DFT results

PBE+U predicts that monoclinic PbFe2O3 (P21/m, #11) has a unit cell dimension a of 4.053 angstrom, a unit cell dimension b of 11.92 angstrom, a c lattice constant of 4.297 angstrom and a conventional unit-cell parameter β of 90.10 °.
PBEsol gives Sn2ZrTiO6 (R3m) a unit cell dimension a of 5.711 angstrom, a c lattice constant of 14.18 angstrom, a crystal density of 5.877 g/cm^3 and an average nearest-neighbor distance of 2.001 angstrom.